Calculated properties

Crystal  Space group  System  Theory  Electron effective mass [electron masses]  experiment
HfSi2O6  C222  -2.4% biaxial strain in the (100) plane, other dimensions held  PBEsol  0.56  -
Li2VNbO6  R-3  -  PBE+U  0.60  -
BaSrHfSnO6  Pmmm  -  PBEsol  0.34  -
TiO2  P42/nmc  at 8 GPa  PBEsol+U  0.82  TiO2 (anatase, I41/amd) at ambient pressure: electron mass 1 m_e (single crystal)